DFT results

When Ba16LaCu7NpTe7O48 in Cmmm is calculated with DFT (r2SCAN), the cell volume per atom is 14.2 Å³/atom.
When Ca<sub>3</sub>AuSi<sub>4</sub> in P-6, #174 is calculated with DFT (r2SCAN), the magnetic moment is 0.00 Bohr magnetons per atom.